| formula | symmetry | system | method | remark | result |
|---|---|---|---|---|---|
| palladium indium arsenide (Pd3InAs) | P1 | neutral v_Pd (site 6 of 6), 30 atoms per supercell | OFR2 | - | DOS near EF (about ±0.4 eV) 0.412 states/eV per atom |
| Mo2GaC MAX phase | P63/mmc | Ni substituting for Mo, 1 in 16 | hybrid DFT (HSE06) | - | DOS near EF (about ±0.4 eV) 0.384 states/eV per atom |
| MgLa3Pt2AuIn2 | Amm2 | (110) surface, 8.0 Å film | EV93 | - | work function Φ 2.68 eV |
| GaAlIn2ScN5 | Cm | - | DFT (LDA) | - | atomic volume 13.0 Å³/atom |
| lutetium gallium oxide (LuGaO3) | R-3c | - | hybrid DFT (HSE06) | - | photon energy at which the absorption coefficient reaches 10 μm⁻¹ 6.537 eV; reflectance R at λ = 589 nm 12.05 %; n at 589 nm 2.063; imaginary refractive index (589 nm) 0.000; n at 193 nm 2.576; imaginary refractive index (193 nm) 0.123 |
| hafnium zirconium carbide (Hf2ZrC3) | I4/mmm | (110) surface plane, 9.3 Å thick layer | DFT-PBEsol | - | specific surface energy 1.94 J m-2 |
| In8Cu2Li2As3PS8 | Pm | - | DFT (r2SCAN) | doubtful | harmonic mean of the directional hole effective masses 0.333 m₀ |
| IrRhNi2Al4 intermetallic | P4/mmm | (110) surface plane, 6.2 Å thick layer | N12 | - | work function Φ 4.56 eV |
| CaRuPd2Ga4 intermetallic | R-3m | neutral v_Ca, 32-atom supercell, referenced to the pure elements | SevenNet-0 (machine-learned potential) | - | E_form 2.47 eV |
| calcium magnesium platinum phosphide (Ca2MgPt7P3) | I-4m2 | neutral v_Pt (site 4 of 4), 26 atoms per supercell | HSE12 | - | DOS near EF (about ±0.4 eV) 0.287 states/eV per atom |
| molybdenum chromium carbide (MoCrC2) | P63/mmc | - | DFT (r2SCAN) | - | lattice parameter along the a axis 2.840 Å; length of lattice vector c 10.82 Å |
| zirconium tantalum nitride (Zr3TaN2) | Cmcm | (100) surface plane, 11.4 Å thick layer | SevenNet-0 (machine-learned potential) | - | specific surface energy 1.72 J m-2 |
| gold copper gallium telluride (AuCu2GaTe4) | I-42m | Zn_Ga, site fraction 1/4 | r2SCAN+SOC | doubtful: it includes the strain energy of another functional's geometry | substitution energy 0.35 eV |
| yttrium tungsten boride (YWB4) | Pbam | - | vdW-DF3-opt2 | - | calculated lowest direct bandgap 0.360 eV |
| LaPt2Ag3 | P6/mmm | Y substituting for La, 1 in 6 | MACE-MPA-0 (machine-learned potential) | - | substitution energy 0.38 eV |
| Y3NiSn5 intermetallic | P-62m | (10-10) surface plane, 19.9 Å thick layer | r2SCAN+rVV10 | - | DOS near EF (about ±0.2 eV) 0.492 states/eV per atom |